Computed values

Fe2MnSn (space group Cmcm) | DFT-r2SCAN | enthalpy of formation 0.04 eV/atom
LaCu2Sn2 (space group P4/nmm) | DFT-r2SCAN | enthalpy of formation -0.50 eV/atom
LaMnGeF (space group P4/nmm) | r2SCAN+rVV10 | enthalpy of formation -2.00 eV/atom
Cu2AlTe2I (space group I-4m2) | r2SCANh | enthalpy of formation -0.42 eV/atom